First-principles data

Crystal	Space group	Theory	Formation energy [eV/atom]	lab value
IrSrP	P2₁3, no. 198	r2SCAN meta-GGA	-1.1	-
ordered Cd₀.₈Zn₀.₂S	R3m, no. 160	r2SCAN meta-GGA	-0.8	-
NaEuS2	R-3m	r2SCAN meta-GGA	-1.8	-
Sn₄Sr₄O₁₁	P1, no. 1	r2SCAN meta-GGA	-2.4	-
Na₂SiO₃	Cmc2₁, no. 36	r2SCAN meta-GGA	-2.6	formation enthalpy -1554.9 kJ/mol (298 K)
Cu(HSeO3)2	P21/c	r2SCAN+rVV10	-0.9	-
NbPrNaKO₅	P4/nmm, no. 129	r2SCAN meta-GGA	-2.9	-
Na₂C₃O₂	C2/c, no. 15	r2SCAN meta-GGA	-0.8	-
Mn₂LaO₅	Pbam, no. 55	r2SCAN+U	-2.6	-
Sr3VO6	Cmc21	r2SCAN meta-GGA	-2.9	-
spinel CdEr₂S₄	-	r2SCAN meta-GGA	-2.0	-
SrSnIrO6	P-31c	r2SCAN meta-GGA	-1.7	-
Sr₃YB₃O₉	R3̄, no. 148	r2SCAN meta-GGA	-3.2	-
Ga₂Mg₂CaN₄	Cm, no. 8	r2SCAN meta-GGA	-0.8	-
Sc₂S₃	P1̄, no. 2	r2SCAN meta-GGA	-2.2	Sc2S3 (Fddd): formation enthalpy -1171.5 kJ/mol (298 K)
TaNdSr₂O₆	P2₁/c, no. 14	r2SCAN meta-GGA	-3.4	-
MgAl2Te4	I-4	r2SCAN+rVV10	-0.7	-
PrP5	P21/m	r2SCAN meta-GGA	-0.7	-
CdIn2Se4	P-42m	r2SCAN+rVV10	-0.7	-
GeTaF₇	P2₁, no. 4	r2SCAN+rVV10	-3.1	-
TiCr₂O₅	Cmcm, no. 63	r2SCAN+U	-2.7	-
Rh3Te8	R-3	r2SCAN+rVV10	-0.4	-
FeCl2·2H2O	C2/m	r2SCAN+U+rVV10	-1.2	formation enthalpy -953.1 kJ/mol for FeCl2(H2O)2 (298 K)
Ta₃LuO₉	P2₁/m, no. 11	r2SCAN meta-GGA	-3.3	-
HgCu₂GeTeSe₃	Cm, no. 8	r2SCAN+rVV10	-0.2	-
ThTl₃Br₇	Cm, no. 8	r2SCAN+rVV10	-1.4	-
Sc₂GeSe₄	Fd3̄m, no. 227	r2SCAN+rVV10	-1.4	-
VAg₆F₁₂	R3̄, no. 148	r2SCAN meta-GGA	-1.8	-
ZnCu₂SiSe₂S₂	Fmm2, no. 42	r2SCAN meta-GGA	-0.6	-
TiScCuS₄	Imma, no. 74	r2SCAN meta-GGA	-1.5	-
Sr2CuO4	I4/mmm	r2SCAN meta-GGA	-2.0	-
BiY₃Li₄Se₈	R3̄m, no. 166	r2SCAN meta-GGA	-1.7	-